Calculated properties

Sr2LaNbO6 (Pmm2), +3% biaxial strain in the (001) plane / PBEsol (remark: doubtful) / directionally averaged hole effective mass (harmonic mean) 1.759 mₑ
YInTe2Cl2, two-dimensional structure, under an in-plane biaxial strain of +2.4% / GLLB-SC / directionally averaged hole effective mass (harmonic mean) 0.808 mₑ
trigonal ordered In0.375Al0.625N (P3m1), shear strain of +2.25% between the [1-100] and [0001] directions / PBEsol / directionally averaged hole effective mass (harmonic mean) 0.596 mₑ / E_strained − E_unstrained 1.294 meV atom⁻¹ / σ_shear 1.499 GPa
cubic AlGe2TaO6 (Fm-3m), P = 7.5 GPa / LDA / directionally averaged hole effective mass (harmonic mean) 0.393 mₑ
tetragonal Pb2Hg3S5 (I-4m2) / LDA (remark: doubtful) / directionally averaged hole effective mass (harmonic mean) 0.417 mₑ
orthorhombic KYHf2O6 (Amm2) / r2SCAN / directionally averaged hole effective mass (harmonic mean) 1.570 mₑ
alpha-Ga2O3 (R-3c), +1% uniaxial strain along [0001] / PBEsol / directionally averaged hole effective mass (harmonic mean) 1.332 mₑ / E_strained − E_unstrained 0.786 meV atom⁻¹ / uniaxial tensile stress (negative in compression) 2.849 GPa
SnSSe (Cc), -0.8% uniaxial strain along [010] / PBEsol (remark: doubtful) / directionally averaged hole effective mass (harmonic mean) 0.422 mₑ
monoclinic HfWO5 (C2), (100) biaxial strain, ε = +1.2% / PBEsol (remark: doubtful) / directionally averaged hole effective mass (harmonic mean) 3.014 mₑ
hexagonal lithium bismuthide (Li3Bi) (P63/mmc), -2.4% axial strain in the [0001] direction / PBE / directionally averaged hole effective mass (harmonic mean) 0.249 mₑ / E_strained − E_unstrained 2.949 meV atom⁻¹ / uniaxial tensile stress (negative in compression) -1.717 GPa
Au8O3S (P-42m) / LDA / directionally averaged hole effective mass (harmonic mean) 0.665 mₑ
orthorhombic Ba2ScTaO6 (Pmm2), ε_biax = -3% in the (010) plane, all other strains zero / PBEsol (remark: doubtful) / directionally averaged hole effective mass (harmonic mean) 1.597 mₑ
trigonal ordered GaSe0.25S0.75 (P3m1), (0001) biaxial strain, ε = +1.5% / PBE / directionally averaged hole effective mass (harmonic mean) 0.309 mₑ
PtPdS4, two-dimensional structure, under an in-plane biaxial strain of -3% / rev-vdW-DF2 (remark: doubtful) / directionally averaged hole effective mass (harmonic mean) 2.145 mₑ
orthorhombic Ba2TiSnO6 (Amm2), +2.4% axial strain in the [001] direction / PBEsol (remark: doubtful) / directionally averaged hole effective mass (harmonic mean) 1.095 mₑ
Li2CuW2O8 (P-1) / PBE (remark: doubtful) / directionally averaged hole effective mass (harmonic mean) 1.525 mₑ